Simulation summary

B3LYP-D4/C-PCM with 12 explicit outer waters predicts that [Si(C2H4NO2)(OH)3] dissolved in water (trigonal bipyramidal, singlet, ligand bound by 1 amine N and 1 carboxyl O; ligand, in any protonation state: glycinate) has a mean bond length from Si to the ligand's carboxyl O of 1.754 Å, a mean bond length from Si to the ligand's amine N of 1.992 Å, a mean bond length from Si to hydroxide of 1.675 Å, a number of hydrogen bonds donated to the outer waters of 4 and a number of hydrogen bonds accepted from the outer waters of 5.
B3LYP-D4/C-PCM with 12 explicit outer waters predicts that aqueous-phase [Si(C3H2O4)(OH)3]− (trigonal bipyramidal, singlet, ligand bound by 2 carboxyl O; ligand, in any protonation state: malonate) has a mean bond length from Si to the ligand's carboxyl O of 1.800 Å, a mean bond length from Si to hydroxide of 1.682 Å, a number of hydrogen bonds donated to the outer waters of 3 and a number of hydrogen bonds accepted from the outer waters of 7.